clean (2×2)-reconstructed InAs(111)B surface, neutral Sb atom on As's site, surface supercell of 1.92 nm² by r2SCAN+rVV10 (remark: this method missed its lab check) → segregation energy from the fifth atomic layer to an adatom's place (negative if favourable) -0.43 eV, segregation energy from the fifth atomic layer to the top atomic layer (a site that bears an adatom) (negative if favourable) -0.11 eV, segregation energy from the fifth atomic layer to the top atomic layer (a threefold site) (negative if favourable) -0.23 eV, segregation energy from the fifth atomic layer to the third atomic layer (negative if favourable) -0.03 eV